{"formula": "Ge4 Mo1 W1", "sg": "Cmmm", "case": "pressurized to 9 GPa", "xc": "LAK", "N(E) within ~0.2 eV of EF [states/eV per atom]": 0.107}
{"formula": "Au1 Ni1 Sn1", "sg": "I4/mmm", "case": "-0.75% [100] uniaxial strain", "xc": "HISS+SOC", "N(E) within ~0.2 eV of EF [states/eV per atom]": 0.400}